Relaxed structures from a DFT study of these cases:
- N on O's site with added H near the interface of amorphous SiO2 on amorphous InGaZnO4
- N on O's site near the interface of amorphous SiO2 on amorphous InGaZnO4

They can include metastable forms and reference structures, such as a clean host or a free molecule. Learned potentials proposed many of the starting structures, and made any amorphous part.

A periodic cell (Ga20HIn20NO149Si35Zn20), relaxed in r2SCAN:
246
Lattice="11 0 0 0 11 0 0 0 26.3236" pbc="T T T"
Si 9.318 10.091 0.099
O 4.75 10.309 0.065
O 7.625 9.982 0.165
O 9.761 0.568 0.416
O 6.724 1.907 0.404
O 1.563 7.491 0.524
Zn 8.845 2.165 0.618
O 4.646 3.771 0.567
Zn 0.467 5.796 0.574
Ga 6.283 0.172 0.725
O 2.179 2.522 0.733
O 2.097 10.44 0.831
In 5.418 5.812 0.929
O 9.564 6.046 0.987
O 6.663 7.481 1.154
O 10.004 9.062 1.181
In 8.654 7.579 1.919
Ga 0.942 8.744 1.904
Zn 3.025 3.897 1.99
In 1.928 1.032 2.211
O 9.055 3.273 2.174
O 1.093 4.758 2.179
O 6.079 10.795 2.488
O 4.344 5.423 2.69
Zn 4.659 9.391 2.721
Ga 10.711 3.641 2.84
O 2.746 8.477 2.834
O 10.974 7.508 3.087
O 6.014 2.87 3.153
O 0.744 10.239 3.187
O 0.444 2.025 3.288
O 3.542 10.954 3.329
Zn 7.883 2.532 3.486
O 3.148 2.551 3.455
O 8.175 8.543 3.697
Ga 5.598 4.536 3.802
Zn 3.705 7.011 3.752
Zn 7.449 10.304 3.834
Zn 0.843 5.946 3.89
In 5.073 1.229 4.028
O 7.049 5.67 3.957
O 8.582 0.85 4.197
Ga 2.292 9.861 4.155
O 5.168 8.235 4.281
O 10.395 4.576 4.464
In 10.665 0.626 4.649
In 9.996 8.249 4.79
O 2.461 6.147 4.926
Zn 6.874 7.432 4.933
Ga 2.603 2.207 5.198
O 6.213 10.886 5.261
O 1.76 0.565 5.413
In 8.431 4.944 5.402
O 7.349 3.152 5.526
O 4.808 4.59 5.465
O 2.678 9.045 5.716
O 4.282 1.865 5.937
O 8.686 6.972 5.899
O 10.328 9.934 5.854
Zn 5.065 9.342 5.972
O 0.262 7.088 6.066
Zn 10.941 3.677 6.229
In 7.95 1.217 6.319
O 10.176 1.897 6.273
O 1.921 3.575 6.274
Ga 3.191 5.002 6.28
Ga 1.95 7.574 6.54
Ga 5.682 3.533 6.757
O 6.266 7.959 6.971
O 9.567 4.75 7.243
In 2.085 10.537 7.29
Ga 10.055 6.581 7.384
O 3.014 6.391 7.455
O 6.203 1.91 7.582
O 6.691 4.929 7.637
O 4.288 10.157 7.569
Ga 4.625 0.97 7.747
Zn 9.859 10.222 7.731
O 4.087 3.97 7.933
N 7.982 10.746 7.895
Ga 7.39 8.987 8
O 1.635 8.663 8.196
O 2.851 1.308 8.297
Zn 10.528 1.804 8.298
O 9.177 8.029 8.344
Zn 5.683 6.569 8.362
O 0.403 0.075 8.461
O 8.666 2.284 8.45
Ga 2.521 3.099 8.511
Ga 7.975 3.985 8.643
O 0.695 3.339 8.81
O 0.314 6.264 8.791
Ga 7.175 1.161 9.217
H 9.303 7.795 9.28
In 2.284 7 9.413
O 4.394 7.597 9.48
Ga 10.782 4.738 9.639
O 5.199 0.626 9.653
O 6.866 8.856 9.776
In 4.803 9.569 9.809
O 6.744 3.145 9.886
Zn 5.015 4.012 9.938
O 8.94 4.991 9.879
Zn 0.959 9.677 9.968
O 3.273 3.079 10.31
O 6.16 5.87 10.46
O 3.319 5.646 10.652
O 2.879 10.118 10.736
O 10.306 10.303 10.789
O 7.732 0.621 10.924
In 3.18 1.129 10.925
In 8.356 9.602 11.045
O 1.368 8.045 11.108
Ga 7.872 5.799 11.219
O 0.491 4.983 11.331
Ga 4.715 6.686 11.331
O 9.736 2.526 11.38
Zn 2.323 4.255 11.538
O 8.893 7.296 11.615
Ga 10.549 0.9 11.741
In 7.685 2.59 11.756
O 1.264 1.59 11.879
O 4.754 8.465 12.046
O 5.663 2.512 12.337
In 0.184 6.892 12.372
Zn 10.468 3.853 12.585
O 7.633 4.59 12.585
In 2.687 8.945 12.727
O 3.567 1.094 13.029
O 7.585 9.437 12.966
O 4.556 5.67 13.086
O 9.904 0.057 13.334
O 2.187 6.862 13.406
Si 5.069 1.515 13.515
O 2.411 4.157 13.472
Ga 5.739 9.156 13.548
O 5.89 0.11 13.601
O 10.199 5.519 13.642
Zn 8.503 7.812 13.58
O 10.388 8.393 13.643
O 1.346 10.178 13.74
Zn 7.874 0.21 13.756
In 1.849 2.006 13.933
In 5.963 4.175 13.897
Si 3.101 5.599 13.901
O 8.177 2.094 14.012
O 10.818 2.688 14.101
Si 10.802 9.898 14.089
O 6.566 7.652 14.378
O 4.056 9.198 14.511
O 5.084 2.49 14.778
Si 9.44 2.542 14.953
Si 9.736 5.447 15.19
O 8.621 6.64 15.404
O 9.073 4.019 15.528
O 3.406 5.642 15.491
O 6.363 5.223 15.562
Si 6.958 6.677 15.622
O 10.316 10.027 15.648
O 2.085 1.999 15.916
O 0.012 5.686 16.133
Si 4.03 9.681 16.076
O 9.711 1.545 16.194
O 5.361 10.582 16.259
O 2.715 10.505 16.493
O 7.872 10.769 16.451
Si 9.481 0.005 16.622
Si 3.567 5.107 17.014
O 6.617 7.374 17.037
Si 2.444 1.003 17.1
O 4.375 3.733 17.058
O 4.198 8.456 17.103
Si 6.487 0.179 17.231
O 6.292 1.776 17.389
O 2.067 4.931 17.628
Si 0.555 5.5 17.632
Si 4.939 2.516 17.925
Si 5.232 7.488 17.877
O 3.761 1.408 17.977
O 4.419 6.103 17.977
O 9.914 10.75 18.149
O 1.241 0.951 18.181
O 0.542 6.987 18.282
O 10.568 4.535 18.487
O 6.442 10.521 18.713
Si 10.903 0.704 19.019
O 10.052 2.057 19.282
O 5.719 8.067 19.322
O 5.328 3.072 19.407
O 2.579 8.094 19.601
Si 1.131 7.372 19.721
Si 10.326 3.565 19.758
Si 5.846 9.597 19.891
O 4.318 9.957 20.317
O 0.272 0.021 20.427
O 3.109 4.008 20.434
O 0.142 8.39 20.497
O 1.318 6.02 20.576
O 0.643 3.504 20.683
Si 4.691 3.842 20.659
O 9.104 4.106 20.7
O 5.259 5.353 20.854
Si 3.312 8.818 20.859
Si 1.761 4.567 21.095
O 6.701 9.77 21.245
Si 0.591 9.723 21.317
O 4.041 7.654 21.74
O 2.16 9.572 21.706
O 4.955 3.007 22.018
Si 5.01 6.4 22.062
Si 8.817 3.957 22.285
O 6.476 6.952 22.416
O 7.534 3.022 22.54
O 1.915 4.711 22.693
O 10.805 9.834 22.703
O 8.894 8.034 22.847
Si 6.729 10.356 22.775
O 6.054 0.825 22.871
Si 6.096 2.424 22.996
O 10.154 3.414 23.012
O 8.534 5.402 23.029
O 8.309 10.596 23.1
Si 7.846 6.877 23.224
O 4.371 5.559 23.323
Si 9.421 9.475 23.409
O 6.065 9.355 23.834
Si 2.922 5.058 23.893
O 5.764 2.886 24.518
Si 10.57 3.438 24.583
O 2.369 6.347 24.727
O 0.741 2.354 24.833
O 2.974 3.696 24.786
O 7.571 6.924 24.833
O 9.697 9.423 24.992
O 2.986 0.922 25.138
O 2.831 9.091 25.088
O 10.909 4.933 25.167
O 9.137 3.174 25.338
Si 2.251 2.375 25.439
In 8.711 5.273 25.637
In 6.192 8.461 25.644
Si 2.761 7.577 25.712
Si 3.149 10.478 25.911
Si 5.947 3.222 26.089
O 4.316 7.286 26.188
O 6.882 4.558 26.31

A periodic cell (Ga20HIn20NO149Si35Zn20), relaxed in r2SCAN:
246
Lattice="11 0 0 0 11 0 0 0 26.3236" pbc="T T T"
Si 9.307 10.102 0.105
O 4.73 10.31 0.053
O 7.614 9.992 0.172
O 9.752 0.573 0.446
O 6.708 1.916 0.402
O 1.536 7.493 0.524
Zn 8.831 2.171 0.629
O 4.625 3.779 0.57
Zn 0.45 5.794 0.586
Ga 6.26 0.181 0.703
O 2.144 2.531 0.735
O 2.08 10.45 0.821
In 5.39 5.821 0.93
O 9.548 6.045 0.995
O 6.649 7.478 1.15
O 9.991 9.057 1.172
In 8.639 7.579 1.92
Ga 0.896 8.745 1.907
Zn 2.981 3.909 1.987
In 1.863 1.033 2.2
O 9.037 3.291 2.176
O 1.056 4.77 2.211
O 6.019 10.816 2.465
O 4.285 5.444 2.681
Zn 4.59 9.412 2.69
O 2.682 8.484 2.837
Ga 10.673 3.66 2.881
O 5.981 2.894 3.133
O 10.929 7.514 3.104
O 0.699 10.27 3.161
O 0.43 2.055 3.333
O 3.485 10.963 3.331
O 3.122 2.561 3.446
Zn 7.848 2.58 3.487
O 8.149 8.584 3.664
Ga 5.552 4.556 3.778
Zn 3.64 7.024 3.752
Zn 7.422 10.339 3.769
O 7.006 5.675 3.931
Zn 0.771 5.949 3.926
In 5.017 1.258 3.981
O 8.547 0.879 4.16
O 5.112 8.26 4.24
Ga 2.225 9.874 4.152
O 10.342 4.577 4.516
In 10.614 0.664 4.673
In 9.954 8.244 4.814
Zn 6.839 7.466 4.85
O 2.398 6.159 4.956
Ga 2.554 2.21 5.178
O 6.188 10.937 5.216
O 1.707 0.582 5.418
O 4.747 4.583 5.434
In 8.368 4.992 5.443
O 7.308 3.169 5.524
O 2.61 9.052 5.708
O 10.324 9.951 5.817
O 4.246 1.874 5.919
O 8.605 7.011 5.859
Zn 5.066 9.401 5.921
O 0.22 7.091 6.129
In 7.863 1.185 6.267
O 10.039 1.914 6.321
O 1.842 3.564 6.268
Zn 10.834 3.692 6.334
Ga 3.135 4.969 6.263
Ga 1.937 7.558 6.541
Ga 5.652 3.526 6.709
O 6.22 8.013 6.874
O 9.464 4.839 7.315
In 2.042 10.523 7.277
O 3.21 6.454 7.392
Ga 10.026 6.685 7.52
O 4.269 10.157 7.537
O 6.17 1.951 7.608
O 6.569 4.997 7.566
Ga 4.612 0.973 7.723
Zn 9.869 10.038 7.726
N 7.957 10.696 7.82
O 3.955 3.942 7.881
Zn 5.285 6.615 7.915
Ga 7.49 8.85 7.939
O 1.683 8.623 8.215
O 2.835 1.258 8.284
Zn 10.343 1.711 8.335
O 9.228 8.171 8.298
O 0.352 0.042 8.44
Ga 2.387 3.023 8.429
O 8.522 2.337 8.645
O 0.57 3.265 8.732
Ga 7.876 4.107 8.662
O 0.47 6.159 8.735
Ga 7.219 0.925 9.143
In 2.359 6.959 9.433
O 4.441 7.559 9.478
O 5.267 0.597 9.608
Ga 10.807 4.706 9.631
O 6.884 8.815 9.739
In 4.793 9.557 9.736
Zn 4.788 4.03 9.808
O 8.99 5.013 9.907
Zn 0.981 9.616 9.944
O 6.604 3.647 9.988
O 3.12 3.028 10.243
H 6.659 7.428 10.338
O 3.542 5.533 10.62
O 2.9 10.107 10.701
O 6.506 6.529 10.806
O 10.389 10.273 10.82
O 7.785 0.555 10.894
In 3.128 1.109 10.923
In 8.498 9.45 10.942
O 1.465 7.996 11.118
O 0.548 4.953 11.318
O 9.74 2.502 11.382
Ga 8.127 5.803 11.365
In 7.663 2.62 11.548
Ga 4.76 6.671 11.478
Zn 2.362 4.236 11.555
O 9.128 7.304 11.73
Ga 10.556 0.882 11.752
O 1.261 1.579 11.907
O 4.734 8.472 12.07
O 5.722 2.465 12.319
In 0.249 6.88 12.402
Zn 10.505 3.809 12.586
O 7.728 4.532 12.596
In 2.719 8.96 12.758
O 7.617 9.396 12.84
O 3.598 1.08 13.003
O 4.639 5.627 13.125
O 9.94 0.032 13.343
O 2.276 6.822 13.385
Zn 7.906 0.234 13.5
Si 5.108 1.479 13.489
O 2.476 4.123 13.476
Ga 5.781 9.154 13.537
O 5.925 0.07 13.569
O 10.274 5.478 13.646
Zn 8.601 7.908 13.651
O 10.512 8.389 13.733
O 1.403 10.236 13.768
In 6.106 4.08 13.927
Si 3.167 5.557 13.921
In 1.866 1.948 13.951
O 8.181 2.077 13.989
O 10.835 2.648 14.113
Si 10.863 9.918 14.133
O 6.644 7.723 14.427
O 4.087 9.195 14.525
O 5.127 2.443 14.762
Si 9.433 2.512 14.939
Si 9.774 5.415 15.182
O 8.671 6.624 15.389
O 9.071 4.002 15.499
O 6.388 5.244 15.533
O 3.432 5.628 15.512
Si 7.008 6.685 15.628
O 10.37 10.059 15.683
O 2.135 1.973 15.925
O 0.043 5.638 16.138
Si 4.071 9.673 16.091
O 9.694 1.55 16.211
O 5.386 10.596 16.262
O 2.748 10.478 16.531
O 7.898 10.727 16.521
Si 9.493 0.009 16.651
Si 3.599 5.093 17.034
Si 2.479 0.984 17.12
O 4.409 3.719 17.06
O 6.676 7.333 17.069
O 4.263 8.439 17.104
Si 6.51 0.172 17.25
O 6.325 1.773 17.407
O 2.098 4.924 17.649
Si 0.581 5.482 17.64
Si 4.968 2.506 17.941
Si 5.282 7.467 17.892
O 3.793 1.397 17.997
O 4.457 6.088 17.993
O 1.27 0.963 18.195
O 9.952 10.75 18.172
O 0.552 6.977 18.273
O 10.591 4.525 18.499
O 6.424 10.524 18.735
Si 10.935 0.708 19.035
O 10.071 2.053 19.299
O 5.747 8.055 19.34
O 5.341 3.074 19.422
O 2.579 8.082 19.602
Si 1.125 7.372 19.716
Si 10.339 3.561 19.773
Si 5.847 9.588 19.907
O 4.317 9.934 20.334
O 0.314 0.032 20.444
O 3.116 4.036 20.428
O 0.138 8.4 20.483
O 1.296 6.024 20.58
O 0.653 3.502 20.703
Si 4.693 3.842 20.668
O 9.107 4.105 20.701
O 5.284 5.34 20.881
Si 3.31 8.795 20.868
Si 1.764 4.577 21.098
Si 0.598 9.719 21.322
O 6.701 9.771 21.261
O 4.033 7.628 21.746
O 2.16 9.542 21.724
O 4.929 2.996 22.026
Si 5.016 6.39 22.081
Si 8.806 3.964 22.284
O 6.472 6.967 22.434
O 7.512 3.04 22.536
O 1.923 4.722 22.693
O 10.803 9.835 22.702
Si 6.728 10.364 22.785
O 6.051 0.831 22.884
O 8.893 8.045 22.855
Si 6.081 2.431 23.001
O 10.136 3.414 23.017
O 8.531 5.411 23.025
O 8.309 10.61 23.104
Si 7.848 6.885 23.232
O 4.378 5.555 23.347
Si 9.42 9.488 23.412
O 6.065 9.365 23.847
Si 2.919 5.063 23.902
O 5.748 2.896 24.521
Si 10.551 3.437 24.588
O 2.359 6.352 24.729
O 0.721 2.352 24.831
O 2.955 3.702 24.795
O 7.576 6.93 24.841
O 9.695 9.448 24.995
O 2.971 0.933 25.136
O 2.805 9.096 25.083
O 10.895 4.929 25.178
O 9.118 3.173 25.343
Si 2.23 2.38 25.44
In 8.696 5.271 25.647
In 6.183 8.46 25.647
Si 2.737 7.585 25.715
Si 3.128 10.485 25.902
Si 5.928 3.232 26.093
O 4.293 7.302 26.198
O 6.86 4.568 26.314

A periodic cell (Ga20HIn20NO149Si35Zn20), relaxed in r2SCAN:
246
Lattice="11 0 0 0 11 0 0 0 26.3236" pbc="T T T"
O 6.87 4.574 0.005
O 4.742 10.326 0.049
Si 9.31 10.11 0.099
O 7.617 10.002 0.167
O 9.753 0.584 0.426
O 6.713 1.926 0.419
O 1.549 7.508 0.529
Zn 8.84 2.183 0.635
O 4.63 3.792 0.574
Zn 0.462 5.811 0.572
Ga 6.268 0.188 0.717
O 2.161 2.541 0.731
O 2.091 10.459 0.824
In 5.406 5.833 0.944
O 9.564 6.064 1
O 6.67 7.487 1.151
O 9.997 9.074 1.174
In 8.656 7.594 1.941
Ga 0.911 8.766 1.909
Zn 3.007 3.918 1.988
In 1.897 1.047 2.203
O 9.05 3.31 2.178
O 1.079 4.788 2.193
O 6.041 10.818 2.478
O 4.317 5.453 2.7
Zn 4.617 9.418 2.721
O 2.702 8.498 2.843
Ga 10.695 3.679 2.867
O 10.932 7.546 3.115
O 5.993 2.909 3.17
O 0.716 10.281 3.169
O 0.443 2.068 3.305
O 3.506 10.971 3.338
O 3.133 2.569 3.443
Zn 7.862 2.602 3.491
O 8.152 8.583 3.692
Ga 5.581 4.577 3.811
Zn 3.659 7.036 3.762
Zn 7.431 10.344 3.808
Zn 0.807 5.982 3.889
In 5.037 1.259 4.009
O 7.038 5.697 3.958
O 8.554 0.902 4.169
Ga 2.245 9.884 4.161
O 5.128 8.261 4.275
O 10.378 4.619 4.495
In 10.633 0.675 4.649
In 9.954 8.276 4.834
O 2.408 6.184 4.944
Zn 6.842 7.467 4.921
Ga 2.552 2.229 5.175
O 6.193 10.925 5.242
O 1.716 0.588 5.411
In 8.432 5.013 5.438
O 4.784 4.629 5.474
O 7.347 3.215 5.551
O 2.595 9.058 5.725
O 10.263 9.999 5.841
O 4.228 1.871 5.913
O 8.608 7.031 5.915
Zn 5.07 9.374 5.957
O 0.178 7.133 6.157
In 7.938 1.234 6.278
O 10.138 1.977 6.261
O 1.894 3.595 6.266
Zn 10.907 3.765 6.309
Ga 3.155 5.019 6.278
Ga 1.891 7.579 6.561
Ga 5.685 3.598 6.757
O 6.23 8.006 6.961
O 9.518 4.865 7.335
In 2.035 10.549 7.281
O 6.158 1.957 7.549
O 2.955 6.386 7.465
Ga 9.964 6.766 7.548
O 4.261 10.185 7.539
Ga 4.587 1.005 7.68
O 6.671 4.97 7.674
Zn 9.834 10.126 7.768
O 4.063 3.97 7.932
N 7.937 10.812 7.877
Ga 7.443 8.993 7.955
O 1.659 8.677 8.239
O 2.831 1.303 8.293
Zn 10.494 1.776 8.264
Zn 5.728 6.629 8.373
O 9.17 8.258 8.373
O 0.368 0.072 8.461
O 8.656 2.315 8.491
Ga 2.493 3.093 8.496
Ga 7.994 4.032 8.636
O 0.665 3.348 8.76
O 0.305 6.306 8.856
Ga 7.144 1.198 9.106
In 2.291 6.973 9.431
O 4.384 7.574 9.478
O 5.209 0.627 9.646
Ga 10.788 4.748 9.624
O 6.811 8.876 9.723
In 4.761 9.564 9.684
O 6.721 3.154 9.877
Zn 4.978 4.028 9.878
Zn 0.951 9.624 9.948
O 8.957 4.893 9.979
O 3.25 3.044 10.295
O 6.218 5.914 10.471
O 3.387 5.592 10.634
O 2.891 10.09 10.72
O 10.291 10.254 10.783
O 7.615 0.554 10.935
In 3.184 1.098 10.906
In 8.516 9.197 10.853
O 1.392 8.012 11.143
H 6.722 0.301 11.222
O 0.531 4.915 11.322
Ga 7.893 5.774 11.252
Ga 4.746 6.669 11.33
O 9.719 2.397 11.394
Zn 2.371 4.23 11.547
In 7.704 2.671 11.732
O 8.965 7.21 11.684
Ga 10.584 0.806 11.774
O 1.277 1.53 11.893
O 4.758 8.414 12.058
O 5.705 2.462 12.322
In 0.23 6.819 12.397
Zn 10.54 3.754 12.548
O 7.62 4.593 12.633
In 2.72 8.91 12.725
O 7.613 9.374 12.78
O 3.605 1.062 13.017
O 4.582 5.634 13.098
O 2.214 6.815 13.417
O 9.96 10.983 13.367
O 5.951 0.064 13.503
Si 5.113 1.47 13.498
O 2.449 4.11 13.478
Ga 5.784 9.116 13.502
Zn 7.953 0.13 13.61
O 10.239 5.426 13.628
Zn 8.546 7.837 13.615
O 10.44 8.332 13.678
O 1.393 10.13 13.777
In 1.885 1.951 13.94
In 5.964 4.145 13.929
Si 3.129 5.557 13.912
O 8.21 2.017 13.963
O 10.847 2.621 14.088
Si 10.856 9.832 14.135
O 6.664 7.711 14.435
O 4.107 9.185 14.496
O 5.138 2.427 14.774
Si 9.456 2.471 14.923
Si 9.765 5.368 15.172
O 8.668 6.575 15.405
O 9.076 3.948 15.496
O 3.426 5.605 15.502
O 6.36 5.242 15.558
Si 7.015 6.668 15.645
O 10.346 9.961 15.684
O 2.13 1.962 15.918
O 0.043 5.597 16.119
Si 4.084 9.667 16.061
O 9.733 1.486 16.171
O 5.392 10.607 16.223
O 2.759 10.467 16.5
O 7.896 10.721 16.486
Si 9.502 10.957 16.637
Si 3.596 5.086 17.029
Si 2.481 0.965 17.105
O 4.406 3.711 17.065
O 6.691 7.332 17.079
O 4.287 8.444 17.084
Si 6.508 0.165 17.231
O 6.326 1.765 17.406
O 2.097 4.915 17.646
Si 0.577 5.464 17.628
Si 4.965 2.494 17.941
Si 5.288 7.464 17.887
O 3.793 1.381 17.984
O 4.453 6.09 17.978
O 1.271 0.92 18.177
O 9.944 10.725 18.164
O 0.542 6.964 18.252
O 10.59 4.51 18.493
O 6.424 10.501 18.707
Si 10.934 0.685 19.021
O 10.082 2.038 19.277
O 5.742 8.046 19.339
O 5.333 3.053 19.426
O 2.571 8.076 19.577
Si 1.119 7.361 19.695
Si 10.342 3.545 19.766
Si 5.842 9.584 19.895
O 4.308 9.93 20.308
O 0.305 0.016 20.435
O 3.115 4.024 20.438
O 0.133 8.386 20.467
O 1.296 6.013 20.558
O 0.653 3.492 20.701
Si 4.694 3.83 20.672
O 9.106 4.079 20.693
Si 3.305 8.786 20.843
O 5.287 5.33 20.871
Si 1.761 4.573 21.097
O 6.69 9.785 21.248
Si 0.593 9.702 21.311
O 4.032 7.621 21.719
O 2.157 9.528 21.705
O 4.934 2.992 22.034
Si 5.017 6.387 22.065
Si 8.807 3.957 22.28
O 6.471 6.967 22.419
O 7.517 3.03 22.539
O 1.915 4.738 22.692
O 10.805 9.818 22.695
O 8.89 8.04 22.85
Si 6.73 10.363 22.781
O 6.051 0.828 22.898
Si 6.086 2.429 23.011
O 10.139 3.417 23.017
O 8.528 5.41 23.002
O 8.313 10.606 23.087
Si 7.845 6.879 23.221
O 4.375 5.559 23.332
Si 9.419 9.481 23.406
O 6.075 9.354 23.838
Si 2.92 5.071 23.898
O 5.759 2.902 24.531
Si 10.553 3.45 24.588
O 2.371 6.358 24.737
O 0.725 2.367 24.835
O 2.962 3.706 24.785
O 7.571 6.921 24.83
O 9.691 9.447 24.99
O 2.972 0.938 25.131
O 2.819 9.103 25.085
O 10.896 4.947 25.169
O 9.123 3.189 25.348
Si 2.236 2.388 25.437
In 6.195 8.466 25.649
In 8.701 5.286 25.66
Si 2.752 7.593 25.72
Si 3.139 10.493 25.904
Si 5.935 3.24 26.103
O 4.307 7.309 26.203

A periodic cell (Ga20HIn20NO149Si35Zn20), relaxed in r2SCAN:
246
Lattice="11 0 0 0 11 0 0 0 26.3236" pbc="T T T"
O 6.871 4.591 0.002
O 4.742 10.347 0.043
Si 9.308 10.134 0.073
O 7.616 10.02 0.157
O 9.749 0.612 0.381
O 6.703 1.942 0.418
Zn 0.485 5.859 0.504
O 1.567 7.547 0.506
Zn 8.824 2.196 0.632
O 4.63 3.825 0.573
Ga 6.266 0.202 0.72
O 2.185 2.558 0.696
O 2.092 10.467 0.799
In 5.416 5.853 0.953
O 9.59 6.085 0.986
O 6.692 7.498 1.136
O 10.008 9.11 1.149
In 8.677 7.626 1.91
Ga 0.935 8.83 1.873
Zn 3.013 3.936 1.967
O 1.097 4.838 2.127
In 1.931 1.083 2.166
O 9.003 3.348 2.153
O 6.042 10.827 2.479
O 4.306 5.485 2.698
Zn 4.609 9.45 2.72
Ga 10.659 3.772 2.78
O 2.693 8.543 2.846
O 10.959 7.605 3.085
O 0.717 10.351 3.129
O 0.43 2.153 3.158
O 5.971 2.923 3.156
O 3.514 0.004 3.33
O 3.138 2.58 3.417
Zn 7.843 2.642 3.506
O 8.164 8.606 3.667
Ga 5.567 4.588 3.806
Zn 0.862 6.024 3.788
Zn 3.663 7.073 3.755
Zn 7.431 10.366 3.814
O 7.023 5.713 3.938
In 5.047 1.277 4.037
O 8.521 0.935 4.149
Ga 2.23 9.953 4.156
O 5.126 8.294 4.268
O 10.333 4.757 4.375
In 10.609 0.802 4.489
In 9.935 8.221 4.805
Zn 6.832 7.483 4.885
O 2.387 6.258 4.951
Ga 2.536 2.241 5.148
O 6.209 10.943 5.26
O 1.667 0.606 5.372
O 7.32 3.221 5.54
O 4.78 4.644 5.461
In 8.387 5.027 5.451
O 2.588 9.121 5.721
O 10.068 10.1 5.661
O 4.178 1.83 5.938
O 8.585 7.049 5.901
Zn 5.105 9.405 5.966
O 10.129 2.108 6.072
O 1.822 3.67 6.061
Zn 10.906 3.894 6.128
O 0.187 7.291 6.205
In 7.964 1.265 6.35
Ga 3.132 5.006 6.271
Ga 1.947 7.598 6.513
H 10.568 10.208 6.493
Ga 5.634 3.589 6.779
O 6.212 7.991 6.941
O 9.581 4.907 7.273
In 2.126 10.577 7.293
O 3.053 6.456 7.425
O 6.154 1.98 7.586
Ga 9.996 6.789 7.569
O 4.288 10.184 7.568
Ga 4.623 1 7.748
O 6.658 4.937 7.694
O 3.948 4.001 7.792
N 7.877 10.781 7.936
O 0.275 0.121 8.043
Zn 10.595 1.923 8.015
Ga 7.457 8.918 7.963
Zn 5.559 6.537 8.206
O 8.714 2.3 8.335
O 1.726 8.717 8.286
O 2.858 1.31 8.423
O 9.188 8.264 8.356
Ga 2.595 3.132 8.647
Ga 7.983 3.963 8.636
Zn 9.669 10.278 8.56
O 0.759 3.355 8.807
O 0.349 6.289 8.843
Ga 7.162 1.087 9.261
In 2.316 6.963 9.409
O 4.455 7.49 9.503
Ga 10.789 4.738 9.617
O 5.214 0.596 9.681
O 6.832 8.786 9.744
In 4.831 9.506 9.748
O 6.885 2.989 9.918
O 8.944 4.936 9.905
Zn 1.08 9.528 10.006
O 3.399 3.083 10.401
O 10.334 10.255 10.516
Zn 5.242 3.757 10.551
O 6.133 5.623 10.689
O 2.947 10.034 10.742
O 3.208 5.705 10.787
In 3.225 1.057 10.869
O 7.851 0.473 10.955
In 8.387 9.322 11.006
O 1.408 7.998 11.196
O 9.816 2.464 11.324
O 0.483 4.913 11.334
Ga 7.904 5.697 11.284
Ga 4.715 6.615 11.354
Ga 10.585 0.818 11.598
Zn 2.318 4.221 11.581
O 8.875 7.206 11.715
O 1.306 1.466 11.802
In 7.805 2.47 11.791
O 4.78 8.366 12.09
O 5.705 2.501 12.263
In 0.257 6.792 12.416
Zn 10.494 3.777 12.585
O 7.748 4.455 12.651
In 2.736 8.858 12.768
O 7.609 9.318 12.948
O 3.611 1.095 12.982
O 4.575 5.549 13.14
O 9.964 10.916 13.143
O 5.925 0.065 13.494
Si 5.119 1.481 13.457
O 2.397 4.077 13.511
O 2.218 6.786 13.477
Zn 7.928 0.115 13.556
O 10.451 8.32 13.649
Ga 5.773 9.091 13.556
O 10.242 5.439 13.66
Zn 8.553 7.746 13.657
O 1.397 10.149 13.752
In 1.857 1.879 13.89
In 6.053 4.154 13.949
Si 3.119 5.503 13.947
O 8.232 1.957 13.993
Si 10.843 9.843 14.036
O 10.841 2.577 14.078
O 6.602 7.637 14.481
O 4.094 9.171 14.522
O 5.205 2.434 14.731
Si 9.468 2.456 14.942
Si 9.769 5.361 15.199
O 8.669 6.569 15.434
O 9.076 3.936 15.49
O 3.42 5.579 15.535
O 6.402 5.188 15.627
O 10.284 10.025 15.563
Si 7.007 6.637 15.695
O 2.173 1.91 15.864
O 0.049 5.571 16.139
Si 4.079 9.643 16.091
O 9.731 1.504 16.212
O 5.384 10.588 16.235
O 2.747 10.426 16.538
O 7.89 10.716 16.509
Si 9.493 10.958 16.615
Si 2.488 0.95 17.088
O 4.4 3.687 17.075
Si 3.592 5.062 17.057
O 6.7 7.298 17.134
O 4.297 8.414 17.101
Si 6.5 0.154 17.241
O 6.324 1.753 17.415
Si 0.575 5.44 17.649
O 2.094 4.893 17.68
Si 5.286 7.438 17.921
O 3.795 1.357 17.98
Si 4.962 2.475 17.953
O 4.45 6.064 18.009
O 1.268 0.964 18.148
O 9.992 10.683 18.117
O 0.523 6.945 18.26
O 10.582 4.478 18.496
O 6.408 10.487 18.715
Si 10.945 0.669 18.992
O 10.069 2.002 19.278
O 5.323 3.032 19.439
O 5.728 8.035 19.37
O 2.55 8.062 19.582
Si 1.099 7.346 19.702
Si 10.333 3.51 19.767
Si 5.821 9.58 19.906
O 4.284 9.923 20.308
O 3.107 4.024 20.436
O 0.337 10.992 20.394
O 0.114 8.37 20.476
O 1.27 5.994 20.557
O 0.647 3.468 20.702
Si 4.684 3.825 20.676
O 9.093 4.049 20.681
Si 3.289 8.774 20.845
O 5.288 5.322 20.866
Si 1.747 4.559 21.096
Si 0.585 9.694 21.301
O 6.669 9.797 21.255
O 4.023 7.611 21.714
O 2.142 9.505 21.716
O 4.914 2.995 22.044
Si 5.019 6.386 22.055
Si 8.794 3.955 22.269
O 6.468 6.976 22.407
O 7.5 3.037 22.54
O 1.91 4.742 22.688
O 10.783 9.85 22.672
O 8.883 8.054 22.827
Si 6.711 10.374 22.786
O 6.031 0.837 22.912
Si 6.071 2.438 23.018
O 10.125 3.415 23.006
O 8.528 5.419 22.967
O 8.294 10.619 23.086
Si 7.847 6.884 23.202
O 4.381 5.561 23.324
Si 9.405 9.495 23.388
O 6.059 9.359 23.836
Si 2.926 5.076 23.886
O 5.751 2.919 24.535
Si 10.551 3.464 24.573
O 2.382 6.362 24.735
O 0.729 2.386 24.813
O 2.978 3.708 24.762
O 7.582 6.926 24.812
O 9.682 9.453 24.971
O 2.97 0.942 25.101
O 10.893 4.969 25.133
O 2.84 9.114 25.056
O 9.128 3.209 25.347
Si 2.243 2.396 25.407
In 6.206 8.476 25.641
In 8.702 5.298 25.661
Si 2.772 7.61 25.701
Si 3.147 10.504 25.88
Si 5.932 3.26 26.105
O 4.322 7.325 26.194
